DFT results

Crystal; Space group; System; Theory; Remark; Result; experiment
CuAuSrSi2; I-4m2, No. 119; (100) slab, film thickness 8.5 Å; vdW-DF3-opt2; -; vacuum work function 4.1 eV; -
Ir2Zr2La; I4/mmm, No. 139; (100) slab, film thickness 9.0 Å; DFT (r2SCAN); -; surface energy per unit area 1.7 J m⁻²; -
Al3Ga5N7P; P3m1, No. 156; -; SCAN; doubtful: it includes the strain energy of another functional's geometry; E_f -0.8 eV/atom; -
MgBaNa2P2O8; P-3, No. 147; S replacing O (5-fold site), substituted fraction x = 1/24; vdW-DF-C09; doubtful: it includes the strain energy of another functional's geometry; ΔE_sub 3.2 eV; -
Pb2SrF6; Immm, No. 71; (001) slab, film thickness 6.2 Å; HLE16; -; IP 7.8 eV; -
ordered In0.2Ga0.8Sb; Imm2, No. 44; (100) slab, film thickness 6.6 Å; hybrid DFT (HSE06); -; IP 5.0 eV; -
SrLa2InN; P2/m; Ga substituting for In, 1 in 6; r2SCAN+SOC; -; ΔE_sub 0.5 eV; -
disodium peroxide (NaO); Cmce, No. 64; (110) slab, film thickness 8.6 Å; hybrid DFT (HSE06); -; calculated energy gap 3.2 eV; -
Mo3S5Te; -; P replacing S (site 3 of 5) in a sheet, substituted fraction x = 1/15; hybrid DFT (HSE06); -; "calculated width of the largest electronic gap close to E_F 1.198 eV; calculated electronic gap between occupied and empty levels 0.721 eV; net μ_spin per cell 1 μ_B; maximum local spin moment 0.155 μ_B"; -
Sn2Ge6SeTe7; P1, No. 1; Bi replacing Te (site 3 of 7), substituted fraction x = 1/14; DFT-PBEsol; -; "a 4.175 Å; b 7.477 Å; unit-cell parameter c 13.95 Å; doped-site bond distance d_avg, averaged over the 6 nearest neighbours 2.999 Å; relative change in volume per atom -0.524 %"; -
Zr2Br3ClI4; P1, No. 1; -; HSE06+D3; -; energy of mixing ΔE_mix (reference states: ZrBr2I2 and ZrCl2I2, both in space group C2/c) -0.030 meV atom⁻¹; -
Mn2InBiO6; R3, No. 146; Sb replacing Bi, substituted fraction x = 1/4; r2SCANh; -; "calculated width of the largest electronic gap close to E_F 1.509 eV; calculated electronic gap between occupied and empty levels 1.509 eV; net μ_spin per cell 34 μ_B; maximum local spin moment 4.300 μ_B"; -
Fe2CaSi2; I4/mmm, No. 139; (101) slab, film thickness 7.2 Å; hybrid DFT (HSE06); -; calculated energy gap 0.0 eV; -
Cr2FeSe4; C2/m, No. 12; (110) slab, film thickness 6.8 Å; hybrid DFT (HSE06); doubtful: the run may have ended in a false, metastable or unconverged electronic or spin state; calculated energy gap 0.0 eV; -
Sc3SiTe2; C2/m, No. 12; (010) slab, film thickness 6.0 Å; DFT-PBEsol; -; electronic density of states near the Fermi level (within about 0.2 eV) 0.622 states/eV per atom; -
GaAu4La2Si3; P-4m2, No. 115; -; HISS; -; electronic density of states near the Fermi level (within about 0.4 eV) 0.290 states/eV per atom; -
PbAuNaSe2; P-1, No. 2; Sb replacing Pb, substituted fraction x = 1/6; r2SCAN+rVV10; -; "calculated width of the largest electronic gap close to E_F 0.809 eV; calculated electronic gap between occupied and empty levels 0.000 eV"; -
Hg3MgS3Se; R3m, No. 160; (11-20) slab, film thickness 8.3 Å; HISS+SOC; -; IP 6.5 eV; -
Pd3Pt3Rh; R-3, No. 148; (10-11) slab, film thickness 11.4 Å; r2SCAN+SOC; -; electronic density of states near the Fermi level (within about 0.2 eV) 1.718 states/eV per atom; -
K4CdBr6; R-3c; neutral Cd vacancy, 44-atom cell; DFT (r2SCAN); -; "average outward displacement of the defect's nearest neighbors 0.236 Å; largest atomic shift in the host crystal 0.297 Å"; -
Ca4Ag3Bi8; P-4m2; neutral Bi-on-Ag antisite (site 2 of 3), 30-atom cell; DFT-PBEsol; doubtful: the result may have an error that comes from the set-up or the analysis; average outward displacement of the defect's nearest neighbors 0.091 Å; -
Ni4TiHf2Ge4; Immm, No. 71; -; DFT (r2SCAN); -; electronic density of states near the Fermi level (within about 0.4 eV) 0.408 states/eV per atom; -
FrRb2Ag3Sb2; R-3m; neutral Fr vacancy, 32-atom cell; hybrid DFT (HSE06); -; "calculated width of the largest electronic gap close to E_F 1.741 eV; calculated electronic gap between occupied and empty levels 0.000 eV; maximum local spin moment 0.059 μ_B"; -
Cd4Hg2SeTe5; P3m1; As substituting for Te (site 5 of 5), 1 in 15; TM; doubtful: it includes the strain energy of another functional's geometry; ΔE_sub 1.0 eV; -
LiKO; Cmce, No. 64; (001) slab, film thickness 9.6 Å; WC; -; E_vac − E_CBM 1.7 eV; -
In2Cs2As2O; C2/m, No. 12; (110) slab, film thickness 12.1 Å; MS-PBEl; -; IP 3.2 eV; -
Ni3Fe2Mn; Amm2, No. 38; (110) slab, film thickness 6.1 Å; DFT-PBEsol; -; net spin moment 1.8 μB/atom; -
BaBi4O6Cl2; I4/mmm; neutral Bi vacancy (site 1 of 2), 26-atom cell, from the pure elements; DFT (r2SCAN); doubtful: it includes the strain energy of another functional's geometry; ΔE_f 5.0 eV; -
Y3Sb2Te; -; (10-10) film, approx. thickness: 11 Å, orientation: {211} (parent cubic basis), substitution: Sc for outermost Y; HISS; -; vacuum work function 3.8 eV; -
CaHf3Pd12; P4/mmm; Zr substituting for Hf (site 1 of 2), 1 in 6; DFT (r2SCAN); -; ΔE_sub 0.1 eV; -
Ca2CdAsSb; Cmc21; -; SCAN+rVV10; -; cell volume per atom 28 Å^3/atom; -
alpha-PbO2-type germanium(IV) oxide; Pbcn, No. 60; -; GAM; -; "calculated width of the largest electronic gap close to E_F 2.216 eV; calculated electronic gap between occupied and empty levels 2.216 eV"; GeO2 (amorphous): optical gap 5.6 eV (absorption edge, fused glass)